{"formula": "(01-12)-oriented caesium nitrate surface", "sg": "R-3c", "xc": "r2SCAN+rVV10", "E_surf [J m-2]": 0.14}
{"formula": "Rh2Si3Te3", "sg": "Pc", "xc": "HSE06", "computed band gap E_g [eV]": 0.33}
{"formula": "In4GaAs5", "sg": "Imm2", "xc": "r2SCAN+rVV10", "density ρ [g/cm³]": 5.57, "formation energy with respect to competing phases [meV atom⁻¹]": 10, "E_coh [eV per atom]": 3.26}
{"formula": "V5Re4S", "sg": "Cmcm", "xc": "PBEsol", "ΔH_f [eV per atom]": -0.45}
{"formula": "Mn3Nb8O16", "sg": "Pmna", "xc": "r2SCAN+U", "density ρ [g/cm³]": 5.84, "formation energy with respect to competing phases [meV atom⁻¹]": 37, "density of states at the Fermi level [per eV per atom]": 0.21}
{"formula": "antiferroelectric potassium cyanide", "xc": "r²SCAN", "shear modulus [GPa]": 6, "Young's modulus [GPa]": 16}
{"formula": "tungsten digermanide", "sg": "I4/mmm", "case": "isolated As solute atom", "xc": "r²SCAN", "Ge-site substitutional solution enthalpy of As [eV]": 0.29, "E_sol(As_Ge) at the solubility limit [eV]": 0.45, "volume change per As atom substituting for Ge [Å3]": 1.1}
{"formula": "NaBa2SrCaB3N6", "sg": "C2/m", "xc": "HSE06", "ΔH_f [eV per atom]": -1.05}